Calculated properties

Task: estimate the r²SCAN+rVV10 result for a surface O atom (bonded to Hf, and to O of the adsorbate; 0.3 Å above the adsorbate-free surface's top heavy atom) beside intact adsorbed O3 on bare (001) surface of monoclinic HfO₂ (0.95 nm⁻² coverage) (remark: the surface is metastable, as it has a lower form; at best metastable, as a reacted form is lower; a bond of the surface opens).
Answer: bond length O-Hf 2.07 Å and bond length O-O (to the adsorbate) 1.47 Å